First-principles data

amorphous HfO₂ surface bearing 6.7 OH groups per nm², reaction O-H* + Hf(NMe2)4 → O-Hf(NMe2)3* + HNMe2 (Hf(NMe2)4 = tetrakis(dimethylamido)hafnium) at a full inhibitor layer of HCOOH (bound by HCOOH + OH* → CHO2* + H2O; 6.7 per nm²), less one molecule per cell,, 1.19 nm² cell, gas at 10 Pa / transition-state theory on rev-vdW-DF2//r2SCAN+rVV10 (remark: not checked against measurements; a lower path may exist; an unconfirmed saddle; one patch of a glass that a learned potential made; other bonds change too; the inhibitors move aside, over an unknown barrier; with estimated vibrations) / log10(net TOF / s⁻¹) at 150 °C, without competing reactions 1.5 / log10(net TOF / s⁻¹) at 250 °C, without competing reactions -0.1 / log10(net TOF / s⁻¹) at 350 °C, without competing reactions -1.1
amorphous Ta₂O₅ surface bearing 4.7 OH groups per nm², reaction Ru(cymene)(chd) → Ru(cymene)* + chd (Ru(cymene)(chd) = (1,3-cyclohexadiene)(p-cymene)ruthenium), 1.27 nm² cell, gas at 10 Pa / transition-state theory on r2SCAN+rVV10 (remark: this method missed its lab check on sticking probabilities; a lower path may exist; one patch of a glass that a learned potential made; the slab has a lower form; with estimated vibrations) / log10(net TOF / s⁻¹) at 150 °C, without competing reactions -21.7 / log10(net TOF / s⁻¹) at 250 °C, without competing reactions -16.4 / log10(net TOF / s⁻¹) at 350 °C, without competing reactions -13.8 / log10(net TOF / s⁻¹) at 450 °C, without competing reactions -11.9
amorphous Si3N4 with 4.3 NH2 and 4.3 NH per nm², carrying the product of N-H* + MoO2(acac)2 → N-MoO2(acac)* + Hacac, H2 adsorbed, 2.33 nm² cell / transition-state theory on ωB97M-V//r2SCAN+rVV10 (remark: not checked against measurements; one patch of a glass that a learned potential made; the precursor's own reaction is doubtful; the reference surface relaxed to a lower form; the slab has a lower form) / log10 of the molecular desorption rate constant in s⁻¹ at 150 °C 12.6 / log10 of the molecular desorption rate constant in s⁻¹ at 250 °C 12.6 / log10 of the molecular desorption rate constant in s⁻¹ at 350 °C 12.5 / log10 of the molecular desorption rate constant in s⁻¹ at 450 °C 12.5
H-terminated Si₀.₅Ge₀.₅(100)-(2×1) (one H per dimer atom), MoF6 adsorbed, 1.22 nm² cell, gas at 10 Pa / transition-state theory on r2SCAN+rVV10 (remark: not checked against measurements; an electron probably moves on adsorption; one random arrangement of the alloy) / log10 θ_eq of the intact molecule at 250 °C, neglecting reactions -5.6
amorphous WO3 with 4.1 OH per nm² (a model of tungsten's native oxide), carrying the product of O-H* + Ru(EtCp)(NC4H4) → O-Ru(EtCp)* + pyrrole, reaction Ru(EtCp)* + H2 → RuH(EtCp)* + H* (with that H on an atom that held the fragment), 1.46 nm² cell, gas at 10 Pa / transition-state theory on rev-vdW-DF2//r2SCAN+rVV10 (remark: not checked against measurements; includes a rearrangement of the surface; one patch of a glass that a learned potential made; the reference surface relaxed to a lower form) / k_B T² d ln k/dT for the reaction from the adsorbed state at 250 °C 1.24 eV / log10 k_fwd (k_fwd in s⁻¹, adsorbed reactant) at 250 °C 1.1 / log10 of the site-normalised forward rate (s⁻¹) at 250 °C, reverse step neglected -5.9
clean tungsten (110) surface, bis(acetylacetonato)dioxomolybdenum adsorbed on a full inhibitor layer of (dimethylamino)trimethylsilane (bound by SiMe3(NMe2) → SiC5H14N* + ½ H2; 2.0 per nm²), 1.48 nm² cell / optB88-vdW//r2SCAN+rVV10 (remark: not checked against measurements; the inhibitors move aside, over an unknown barrier) / E_ads of the molecule (negative = bound) -2.48 eV
non-crystalline Al₂O₃ with an areal fluorine density of 7.2 atoms nm⁻², reaction F* + MoCl5 → Cl* + MoFCl4, 1.11 nm² cell, gas at 10 Pa / transition-state theory on optB88-vdW//r2SCAN+rVV10 (remark: r2SCAN+rVV10 missed its lab check on sticking probabilities; one patch of a glass that a learned potential made; other bonds change too; the slab has a lower form; with estimated vibrations) / log10(k_−1/s⁻¹) for the reverse step at 250 °C 9.8
clean ruthenium (101̄0) surface, RuO4 adsorbed, 0.92 nm² cell / transition-state theory on optB88-vdW//r2SCAN+rVV10 (remark: not checked against measurements; a bond of the adsorbed molecule is much longer than in the gas; its electronic state is in doubt; r2SCAN+rVV10's magnetism here may be an artefact) / Arrhenius activation energy of molecular desorption at 250 °C 7.06 eV / log10 of the molecular desorption rate constant in s⁻¹ at 150 °C -66.2 / log10 of the molecular desorption rate constant in s⁻¹ at 250 °C -50.1 / log10 of the molecular desorption rate constant in s⁻¹ at 350 °C -39.2 / log10 of the molecular desorption rate constant in s⁻¹ at 450 °C -31.4